Computed values

FeCrV$_2$ (P4/mmm, no. 123) by r2SCAN → rigidity modulus 96.2 GPa, Young's modulus E 225 GPa, Poisson coefficient 0.17, mass density 6.87 g/cm³, modulus of hydrostatic compression 114 GPa, universal elastic anisotropy (A$_U$) 0.16